Computed values

monoclinic W6Mo(110) surface (C2/m), t_film = 8.7 Å; PBEsol; electron work function: 4.6 eV